Calculated properties

crystal; space group; case; method; remark; formation energy per atom [eV atom⁻¹]; expt.
TiSi2O6; C222; P2 order with 33% unlike pairs; DFT (PBE); doubtful: it includes the strain energy of another functional's geometry; -2.75; -
trigonal NiCrP2; P-3m1; -; DFT (PBEsol); -; -0.52; -
monoclinic Sn11Ga; Cm; -; r2SCAN meta-GGA; doubtful: it includes the strain energy of another functional's geometry; 0.14; -
LaScO3; P3m1; -; revPBE; -; -3.15; -
tetragonal ZnGeSi2P4; I-4; -; AM05; doubtful: it includes the strain energy of another functional's geometry; -0.06; -
Pt2Ni2SiGe3; Pm; -; AM05; doubtful: it includes the strain energy of another functional's geometry; -0.50; -
MoSiC2; P3m1; -; DFT (PBE); -; 0.25; -
cubic GaOsCa2O6; Fm-3m; -; r²SCAN+D3(BJ); "not the ground state; doubtful: it includes the strain energy of another functional's geometry"; -2.25; -
hexagonal InB2N3; P6_3/mmc; -; PET-OMat-S (machine-learned potential); doubtful: it includes the strain energy of another functional's geometry; 1.03; -
B4N3As; Imm2; -; DFT-LDA; doubtful: it includes the strain energy of another functional's geometry; -0.58; -
Cd3Sn2MgSe6; P4mm; -; vdW-DF-cx; doubtful: it includes the strain energy of another functional's geometry; -0.33; -
hexagonal Ga3PAs2; P6_3mc; -; DFT (PBE); -; -0.35; -
Sn3C2Ge; P3m1; -; PET-OMAD-S (machine-learned potential); -; 0.66; -
trigonal Ag2BaSe2; P-3m1; -; DFT (PBEsol); -; -0.85; -
tetragonal AlRu6Mn; P4/mmm; -; PET-OMat-S (machine-learned potential); -; 0.01; -
rhombohedral indium(III) oxide (In2O3); R3m; -; SevenNet-l3i5+D3(BJ) (machine-learned potential); -; -1.57; In2O3 (Ia-3): formation enthalpy = -221.3 kcal/mol (298 K)
HfTa2Nb2C5; R3m; -; DFT (PBE); -; -0.72; -
trigonal ordered In0.75Ga0.25Te0.5Se0.5; P3m1; -; PBE+D3(BJ); -; -0.34; -
tetragonal Co8Nb3Ti; P-4m2; -; DFT (PBE); doubtful: it includes the strain energy of another functional's geometry; -0.18; -
monoclinic Ni2Lu2BaO7; C2/m; -; PBE+U; -; -2.62; -
trigonal ordered Na0.5Li0.5O; P3m1; -; DFT (PBEsol); -; -1.22; -
orthorhombic ordered W0.25Mo0.75S0.5Te1.5; Imm2; -; r²SCAN+rVV10; doubtful: it includes the strain energy of another functional's geometry; -0.42; -
monoclinic Mn3V4NdO12; C2/m; -; PBE+U; -; -2.53; -
BaSrZr2O6; Fm-3m; -; DFT (PBEsol); -; -3.38; -
monoclinic NbYCa2O6; Cc; -; TPSS; doubtful: it includes the strain energy of another functional's geometry; -3.05; -
rhombohedral LuScO3; R3; -; DFT (PBEsol); doubtful: it includes the strain energy of another functional's geometry; -3.61; -
tetragonal TiYO2S; P4/mmm; -; DFT (PBE); -; -2.39; -
AuCNS; P63mc; -; DFT-LDA; -; 0.44; -
orthorhombic NbBiBa2O6; Amm2; -; r2SCAN meta-GGA; -; -2.65; -
monoclinic ordered Sc0.625Al0.375N; P2/m; -; MACE-MPA-0 (machine-learned potential); -; -1.63; -
orthorhombic TeSe; Imma; -; BLYP; doubtful: it includes the strain energy of another functional's geometry; 0.27; -
Ge2InGaTe5; P3m1; -; DFT-LDA; -; -0.15; -